Task: estimate the HSE06 on r2SCAN geometries result for a Ga atom (bonded to 4 O; to 5 O without the defect; 3.45 Å from the defect) at interstitial H (charge -1; as a hydroxyl; nearest metals Zn at 2.3 Å, Zn at 2.4 Å, Ga at 2.6 Å, Zn at 2.8 Å and Ga at 3.1 Å) in In-Ga-Zn oxide (amorphous, 1:2:1 metal atomic ratio) (remark: such values missed their lab check; a learned potential made the glass; metals trap two of the electrons, and in HSE06 such forms are almost never as stable as charge +1).
Answer: ⁷¹Ga NMR quadrupolar coupling parameter C_Q 9.0 MHz